r²SCAN+rVV10 shifted to the HSE06 gap predicts that RbPdInCl6 [P312, #149] has an onset of direct absorption at 1 per μm of 2.80 eV, a calculated onset above band gap of 0.04 eV, an onset of direct absorption at 10 per μm of 4.32 eV, a direct absorption at 589 nm of 0.00 per μm and an efficiency of an ideal solar cell 0.5 μm thick by direct absorption of 2.7 %.
r²SCAN shifted to the HSE06 gap gives Ba3AlHO4 [Pnma] an onset of direct absorption at 1 per μm of 5.31 eV, a calculated onset above band gap of 0.00 eV, an onset of direct absorption at 10 per μm of 5.63 eV, a direct absorption at 589 nm of 0.00 per μm and an efficiency of an ideal solar cell 0.5 μm thick by direct absorption of 0.0 %.
r²SCAN shifted to the HSE06 gap gives AgNO3 [P2_12_12, #18] an onset of direct absorption at 1 per μm of 3.91 eV, a calculated onset above band gap of 0.05 eV, an onset of direct absorption at 10 per μm of 4.09 eV, a direct absorption at 589 nm of 0.00 per μm and an efficiency of an ideal solar cell 0.5 μm thick by direct absorption of 0.1 %.
r²SCAN shifted to the HSE06 gap predicts that Li3SrNbN3 [R-3, #148] has an onset of direct absorption at 1 per μm of 3.26 eV, a calculated onset above band gap of 0.00 eV, an onset of direct absorption at 10 per μm of 3.37 eV, a direct absorption at 589 nm of 0.00 per μm and an efficiency of an ideal solar cell 0.5 μm thick by direct absorption of 2.5 %.
r²SCAN shifted to the HSE06 gap predicts that monazite NdPO4 (remark: 4f levels left out) has an onset of direct absorption at 1 per μm of 7.70 eV, a calculated onset above band gap of 0.21 eV, an onset of direct absorption at 10 per μm of 7.96 eV, a direct absorption at 589 nm of 0.00 per μm and an efficiency of an ideal solar cell 0.5 μm thick by direct absorption of 0.0 %.
r²SCAN+rVV10 shifted to the HSE06 gap gives SrGa2I6 [R3] an onset of direct absorption at 1 per μm of 3.51 eV, a calculated onset above band gap of 0.11 eV, an onset of direct absorption at 10 per μm of 3.53 eV, a direct absorption at 589 nm of 0.00 per μm and an efficiency of an ideal solar cell 0.5 μm thick by direct absorption of 1.2 %.
r²SCAN shifted to the HSE06 gap predicts that monoclinic Ho2O3 (remark: 4f levels left out) has an onset of direct absorption at 1 per μm of 5.92 eV, a calculated onset above band gap of 0.29 eV, an onset of direct absorption at 10 per μm of 6.51 eV, a direct absorption at 589 nm of 0.00 per μm and an efficiency of an ideal solar cell 0.5 μm thick by direct absorption of 0.0 %.
r²SCAN+U shifted to the HSE06 gap gives Li4MnSiO6 [C2, #5] an onset of direct absorption at 1 per μm of 4.42 eV, a calculated onset above band gap of 0.05 eV, an onset of direct absorption at 10 per μm of 4.50 eV, a direct absorption at 589 nm of 0.00 per μm and an efficiency of an ideal solar cell 0.5 μm thick by direct absorption of 0.0 %.